DFT results

LaTiTaO₆ in C2, No. 5, conduction electrons by HSE06 + spin-orbit coupling (remark: The electrons are so heavy that they may hop rather than move in bands, which the calculation assumes) → highest power factor over relaxation time (300 K) 8.0 ×10¹⁰ W/(m K² s), highest power factor over relaxation time (600 K) 10 ×10¹⁰ W/(m K² s), highest power factor over relaxation time (900 K) 9.9 ×10¹⁰ W/(m K² s)
double perovskite Ba₂InNbO₆, mobile holes (h⁺) by HSE06 + spin-orbit coupling → highest power factor over relaxation time (300 K) 37 ×10¹⁰ W/(m K² s), highest power factor over relaxation time (600 K) 70 ×10¹⁰ W/(m K² s), highest power factor over relaxation time (900 K) 87 ×10¹⁰ W/(m K² s)
ZnAl₂TeSe₃ in P1, No. 1, conduction electrons by r2SCAN + spin-orbit coupling → highest power factor over relaxation time (300 K) 8.2 ×10¹⁰ W/(m K² s), highest power factor over relaxation time (600 K) 30 ×10¹⁰ W/(m K² s), highest power factor over relaxation time (900 K) 59 ×10¹⁰ W/(m K² s)
Bi₂TeS₅ in Cmcm, No. 63, conduction electrons by r2SCAN + spin-orbit coupling (remark: The undoped crystal's own electrons and holes change the coefficient by 10 μV/K or more up to 10¹⁹ per cm³ at 600 K and up to 10¹⁹ at 900 K, and the second set's often at heavier doping and lower temperature too. Those values hang on the gap, and on giving electrons and holes the same relaxation time. r2SCAN usually makes a gap too narrow. HSE06 gives these bands a gap of 0.59 eV) → highest power factor over relaxation time (300 K) 15 ×10¹⁰ W/(m K² s), highest power factor over relaxation time (600 K) 30 ×10¹⁰ W/(m K² s), highest power factor over relaxation time (900 K) 44 ×10¹⁰ W/(m K² s)
Ba₂GeSe₄ in P2₁/m, No. 11, mobile holes (h⁺) by HSE06 + spin-orbit coupling → highest power factor over relaxation time (300 K) 8.1 ×10¹⁰ W/(m K² s), highest power factor over relaxation time (600 K) 19 ×10¹⁰ W/(m K² s), highest power factor over relaxation time (900 K) 28 ×10¹⁰ W/(m K² s)
In₄SiS₄ in Cc, No. 9, mobile holes (h⁺) by HSE06 + spin-orbit coupling → highest power factor over relaxation time (300 K) 10 ×10¹⁰ W/(m K² s), highest power factor over relaxation time (600 K) 20 ×10¹⁰ W/(m K² s), highest power factor over relaxation time (900 K) 27 ×10¹⁰ W/(m K² s)
HgZn₂Te₃ in Cc, No. 9, mobile holes (h⁺) by r2SCAN + spin-orbit coupling (remark: The undoped crystal's own electrons and holes change the coefficient by 10 μV/K or more up to 10¹⁸ per cm³ at 900 K, and the second set's often at heavier doping and lower temperature too. Those values hang on the gap, and on giving electrons and holes the same relaxation time. r2SCAN usually makes a gap too narrow. HSE06 gives these bands a gap of 1.14 eV) → highest power factor over relaxation time (300 K) 5.3 ×10¹⁰ W/(m K² s), highest power factor over relaxation time (600 K) 15 ×10¹⁰ W/(m K² s), highest power factor over relaxation time (900 K) 28 ×10¹⁰ W/(m K² s)
marcasite-type RuSb₂, conduction electrons by HSE06 + spin-orbit coupling → highest power factor over relaxation time (300 K) 7.9 ×10¹⁰ W/(m K² s), highest power factor over relaxation time (600 K) 23 ×10¹⁰ W/(m K² s), highest power factor over relaxation time (900 K) 42 ×10¹⁰ W/(m K² s)
Sr₂PbO₄ in Pbam, No. 55, mobile holes (h⁺) by r2SCAN + spin-orbit coupling → highest power factor over relaxation time (300 K) 12 ×10¹⁰ W/(m K² s), highest power factor over relaxation time (600 K) 23 ×10¹⁰ W/(m K² s), highest power factor over relaxation time (900 K) 25 ×10¹⁰ W/(m K² s)
CdI2-type ZrSe₂, mobile holes (h⁺) by r2SCAN + spin-orbit coupling (remark: The undoped crystal's own electrons and holes change the coefficient by 10 μV/K or more up to 10¹⁹ per cm³ at 600 K and up to 10¹⁹ at 900 K, and the second set's often at heavier doping and lower temperature too. Those values hang on the gap, and on giving electrons and holes the same relaxation time. r2SCAN usually makes a gap too narrow. HSE06 gives these bands a gap of 0.80 eV) → highest power factor over relaxation time (300 K) 8.6 ×10¹⁰ W/(m K² s), highest power factor over relaxation time (600 K) 24 ×10¹⁰ W/(m K² s), highest power factor over relaxation time (900 K) 42 ×10¹⁰ W/(m K² s)
Cu₂CdSnSe₃S in Cm, No. 8, mobile holes (h⁺) by r2SCAN + spin-orbit coupling (remark: The undoped crystal's own electrons and holes change the coefficient by 10 μV/K or more up to 10¹⁹ per cm³ at 300 K, up to 10²⁰ at 600 K and up to 10²⁰ at 900 K, and the second set's often at heavier doping and lower temperature too. Those values, of which some even have their sign reversed, hang on the gap, and on giving electrons and holes the same relaxation time. r2SCAN usually makes a gap too narrow. HSE06 gives these bands a gap of 0.71 eV) → highest power factor over relaxation time (with a coefficient of at least 100 microvolt per K, 300 K) 14 ×10¹⁰ W/(m K² s)
SrCuNb₂O₆F in I-4m2, No. 119, mobile holes (h⁺) by r2SCAN + spin-orbit coupling (remark: The undoped crystal's own electrons and holes change the coefficient by 10 μV/K or more up to 10²⁰ per cm³ at 300 K, up to 10²¹ at 600 K and up to 10²¹ at 900 K, and the second set's often at heavier doping and lower temperature too. Those values, of which some even have their sign reversed, hang on the gap, and on giving electrons and holes the same relaxation time. r2SCAN usually makes a gap too narrow. HSE06 gives these bands a gap of 1.28 eV; The holes are so heavy that they may hop rather than move in bands, which the calculation assumes) → highest power factor over relaxation time (300 K) 5.3 ×10¹⁰ W/(m K² s), highest power factor over relaxation time (600 K) 3.3 ×10¹⁰ W/(m K² s)
HgCdSeS in R3m, No. 160, conduction electrons by r2SCAN + spin-orbit coupling (remark: The undoped crystal's own electrons and holes change the coefficient by 10 μV/K or more up to 10¹⁸ per cm³ at 600 K and up to 10¹⁹ at 900 K, and the second set's often at heavier doping and lower temperature too. Those values hang on the gap, and on giving electrons and holes the same relaxation time. r2SCAN usually makes a gap too narrow. HSE06 gives these bands a gap of 0.58 eV) → highest power factor over relaxation time (300 K) 0.68 ×10¹⁰ W/(m K² s), highest power factor over relaxation time (600 K) 2.1 ×10¹⁰ W/(m K² s), highest power factor over relaxation time (900 K) 4.3 ×10¹⁰ W/(m K² s)
InS in P6₃/mmc, No. 194, conduction electrons by r2SCAN + spin-orbit coupling → highest power factor over relaxation time (with a coefficient of at least 100 microvolt per K, 300 K) 1.7 ×10¹⁰ W/(m K² s), highest power factor over relaxation time (with a coefficient of at least 100 microvolt per K, 600 K) 4.8 ×10¹⁰ W/(m K² s)
CsNdTa₂O₇ in P4/mmm, No. 123, mobile holes (h⁺) by r2SCAN + spin-orbit coupling → highest power factor over relaxation time (300 K) 12 ×10¹⁰ W/(m K² s), highest power factor over relaxation time (600 K) 28 ×10¹⁰ W/(m K² s), highest power factor over relaxation time (900 K) 37 ×10¹⁰ W/(m K² s)
CuScSeS in C2/m, No. 12, mobile holes (h⁺) by HSE06 + spin-orbit coupling → highest power factor over relaxation time (300 K) 9.5 ×10¹⁰ W/(m K² s), highest power factor over relaxation time (600 K) 31 ×10¹⁰ W/(m K² s), highest power factor over relaxation time (900 K) 57 ×10¹⁰ W/(m K² s)